Simulation summary

(11$\bar{2}$0) Fe$_{3}$AlC surface [R$\bar{3}$m, no. 166], top layer half a plane of Fe, then FeAlC / r²SCAN / work function 4.43 eV